First-principles data

formula & symmetry & system & theory & remark & ΔE_sub [eV] \\
\hline
TaIrO4 & Pmn21 & lanthanum substituting for tantalum, 1 out of 4 & PBE & doubtful: it includes the strain energy of another functional's geometry & -2.03 \\
ordered AlTe0.5Se0.5 & - & phosphorus substituting for selenium in a sheet, 1 out of 9 & MACE-MPA-0+D3(BJ) (machine-learned potential) & - & 1.08 \\
SiPCl & P1 & Br substituting for Cl, 1 in 10 & PBE+D3(BJ) & - & 0.35 \\
A-type lanthanum oxide & - & fluorine substituting for oxygen (4-fold site), 1 out of 18 & PBE & - & 0.92 \\
YSc4N5 & R-3m & O substituting for N (site 2 of 3), 1 in 15 & PBE & doubtful: it includes the strain energy of another functional's geometry & -3.00 \\
GeSi3C3Sn & P3m1 & indium substituting for silicon (next to 3 C), 1 out of 12 & LDA & doubtful: it includes the strain energy of another functional's geometry & -0.01 \\
NaCl-type silver chloride & - & manganese substituting for silver, 1 out of 16 & MACE-MPA-0 (machine-learned potential) & - & -0.99 \\
D022 titanium trialuminide & - & hafnium substituting for titanium, 1 out of 9 & r2SCAN & - & 0.15 \\
AlSb & F-43m & Sn substituting for Sb, 1 in 16 & revTPSS & doubtful: it includes the strain energy of another functional's geometry & 1.12 \\
rock-salt CsCl & Fm-3m & Te substituting for Cl, 1 in 16 & PET-OMat-S (machine-learned potential) & - & 3.45 \\
MgZnO2 & Cm & In substituting for Zn (site 2 of 3), 1 in 9 & MS2 & doubtful: it includes the strain energy of another functional's geometry & 1.02 \\
ThSc3As4 & Pm-3m & Sr substituting for Th, 1 in 4 & TPSS & doubtful: it includes the strain energy of another functional's geometry & 0.86 \\
ordered Zr0.25Ti0.75O2 & Pm & gallium substituting for titanium (site 1 of 3), 1 out of 6 & PBEsol & - & 6.27 \\
ordered Ge0.9Si0.1 & R3m & antimony substituting for germanium (site 4 of 9), 1 out of 36 & PET-MAD-S 1.6 (machine-learned potential) & - & 0.75 \\
SiC4 & R3m & nitrogen substituting for carbon (site 8 of 8), 1 out of 32 & PBEsol & doubtful: it includes the strain energy of another functional's geometry & -1.25 \\
ordered Ge1.5Si1.5N4 & P-6 & carbon substituting for nitrogen (next to 3 Si), 1 out of 16 & MACE-MPA-0 (machine-learned potential) & - & 2.80 \\
cinnabar-type cadmium telluride & P3121 & bromine substituting for tellurium, 1 out of 12 & rev-vdW-DF2 & doubtful: it includes the strain energy of another functional's geometry & -0.29 \\
ordered Sn0.25Ge0.25Si0.5O2 & Immm & gallium substituting for tin, 1 out of 4 & PET-OMat-S (machine-learned potential) & - & 0.06 \\
Rb2BrI & P4/mmm & Se substituting for I, 1 in 8 & MACE-MPA-0+D3(BJ) (machine-learned potential) & - & 1.98 \\
rock salt hafnium carbide & - & tungsten substituting for hafnium, 1 out of 16 & PBE & doubtful & 1.77 \\
CuPt-ordered GaAs0.5Sb0.5 & R3m & phosphorus substituting for arsenic, 1 out of 7 & PBEsol & - & 0.01 \\
Ba2LaRuO6 & R-3 & calcium substituting for lanthanum, 1 out of 4 & PBE & doubtful & 2.36 \\
ordered Ge0.25Si0.75O2 & Cmmm & aluminum substituting for silicon (site 2 of 2), 1 out of 6 & PET-MAD-S 1.6 (machine-learned potential) & - & 1.25 \\
hafnium oxide (HfO2) & Pca21 & copper substituting for hafnium, 1 out of 8 & PET-OMat-S (machine-learned potential) & - & 11.41 \\
silicon carbide (SiC) & R-3m & phosphorus substituting for silicon, 1 out of 14 & PBE & - & 0.84 \\
alpha-quartz germanium dioxide & P3121 & fluorine substituting for oxygen, 1 out of 18 & SevenNet-l3i5 (machine-learned potential) & - & 0.59 \\
Sn3Si5 & Amm2 & Ga substituting for Sn (site 2 of 3), 1 in 12 & r2SCAN & - & -0.49 \\
CrB-type CaSi & Cmcm & Sc substituting for Ca, 1 in 16 & PBEsol & - & -0.03 \\
Sc3BIn & R-3m & carbon substituting for boron, 1 out of 7 & LDA & doubtful: it includes the strain energy of another functional's geometry & -1.58 \\
Ga3PAs2 & Cm & germanium substituting for arsenic (site 1 of 4), 1 out of 8 & PBEsol & - & 1.09 \\
BaAlGe & P-6m2 & Sn substituting for Al, under +2.25% of biaxial strain in the (0001) plane (on the ordered crystal's own axes), 1 in 8 & PBE & - & -0.04 \\
KNa2BN2 & I4/mmm & Pb substituting for Na, 1 in 10 & LAK & doubtful: it includes the strain energy of another functional's geometry & 3.02 \\